formula  case  functional  remark  segregation energy from an interstitial site in bulk TiN (negative if bound) [eV]
interstitial H at the Σ5 (310)[001] symmetric tilt grain boundary in rock-salt TiN  most stable interstitial site, one solute atom per 0.57 nm²  r²SCAN  not checked against measurements  -2.56